Simulation summary

MgZr$_{2}$Al (No. 123), neutral Ar in an interstitial position, 36-atom cell, μ$_{i}$ = μ$_{i}$(pure element)
functional: r2SCAN meta-GGA
formation energy: 5.61 eV

Fe4Co3Pd (I4/mmm)
functional: DFT (PBEsol)
lattice constant a: 3.835 Å
lattice constant c: 12.60 Å

W2Si (I4/mcm), neutral C interstitial, 24-atom cell
functional: revTPSS
density of states within about 0.4 eV of the Fermi level: 0.532 states/eV per atom

Si$_{7}$C (1 0 0) (No. 121), 10.3 Å thick film
functional: r2SCAN meta-GGA
ionization potential: 4.90 eV

InGa$_{6}$P$_{7}$ (No. 160)
functional: PBEsol+D3(BJ)
calculated widest gap near the Fermi level: 1.136 eV
calculated gap between filled and empty levels: 1.136 eV

W$_{2}$Fe$_{3}$Al$_{2}$ (No. 160)
functional: DFT (PBEsol)
lattice constant a: 4.037 Å
lattice constant c: 19.61 Å

SrPdIn2Ga2 (Cmc21)
functional: r2SCAN+SOC
volume: 22.4 Å³ per atom

Au$_{2}$Ga$_{2}$Sb (No. 194), neutral Au-on-Sb antisite defect, 30-atom cell, μ$_{i}$ = μ$_{i}$(pure element)
functional: PET-MAD-S 1.6 (machine-learned potential)
formation energy: 0.07 eV

NaRhS$_{2}$ (11$\bar{2}$0) (No. 164), 7.2 Å thick film
functional: DFT (PBEsol)
surface energy: 1.08 J/m²

Zn$_{3}$Al$_{2}$Se$_{6}$ (No. 146), Sn substituting for Al (site 1 of 2), 1/8 substitution
functional: HSE06 hybrid DFT
calculated gap between filled and empty levels: 0.677 eV
net spin moment of the cell: 1 μB
largest spin moment on one atom: 0.174 μB

Ta$_{4}$WCr (No. 123), neutral W-on-Cr antisite defect, 24-atom cell, μ$_{i}$ = μ$_{i}$(pure element)
functional: PET-OMat-S (machine-learned potential)
formation energy: -0.11 eV

ordered HfSb$_{0.5}$As$_{0.25}$P$_{0.25}$, (11$\bar{2}$0)-oriented film, with a thickness of about 8 Å
functional: vdW-DF3-opt2
density of states within about 0.2 eV of the Fermi level: 0.649 states/eV per atom

Ni2PtF8, (001) film, about 8 Å thick (on the ordered crystal's own axes)
functional: HSE06 hybrid DFT
remark: not the ground state
net magnetic moment: 0.36 μB per atom

pyrochlore Gd$_{2}$Sn$_{2}$O$_{7}$, Ge substituting for Sn, 1/8 substitution
functional: DFT (PBEsol)
net spin moment of the cell: 56 μB
largest spin moment on one atom: 6.857 μB

Sr$_{4}$Zn (No. 139), Ga substituting for Zn, 1/5 substitution
functional: r2SCAN+SOC
density of states within about 0.4 eV of the Fermi level: 1.020 states/eV per atom

Pt$_{4}$NiCu$_{11}$ (No. 69), neutral Cu monovacancy (site 4 of 5), 32-atom cell, μ$_{i}$ = μ$_{i}$(pure element)
functional: DFT (PBEsol)
formation energy: 1.50 eV

YAu$_{4}$Sn (1 1 0) (No. 123), 10.3 Å thick film
functional: HSEsol
density of states within about 0.2 eV of the Fermi level: 0.332 states/eV per atom

Mg$_{4}$Rh$_{2}$AuCu (No. 166), neutral Cu monovacancy, calculated in a cell of 32 atoms
functional: DFT (PBEsol)
density of states within about 0.4 eV of the Fermi level: 0.373 states/eV per atom

Sc$_{8}$As$_{4}$S$_{3}$ (No. 12)
functional: r2SCAN meta-GGA
lattice constant a: 10.64 Å
lattice constant b: 10.65 Å
lattice constant c: 7.509 Å

AgCl (11$\bar{2}$0) (No. 160), 8.4 Å thick film
functional: rev-vdW-DF2
remark: doubtful: it includes the strain energy of another functional's geometry
surface energy: 0.18 J/m²

CaNi$_{4}$Ga$_{6}$ (No. 187)
functional: PET-OMat-S (machine-learned potential)
formation energy: -0.40 eV per atom

In3Ga3PAs5 (Cm), Zn substituting for Ga (site 2 of 3), 1 in 9
functional: DFT (PBEsol)
remark: doubtful
substitution energy: 0.56 eV

La$_{2}$OS$_{2}$ (No. 72), neutral O monovacancy, 30-atom cell, μ$_{i}$ = μ$_{i}$(pure element)
functional: HSE06 hybrid DFT
remark: doubtful: it includes the strain energy of another functional's geometry
formation energy: 5.48 eV

MgPb2S2Se (P3m1)
functional: r2SCAN meta-GGA
calculated widest gap near the Fermi level: 0.778 eV
calculated gap between filled and empty levels: 0.778 eV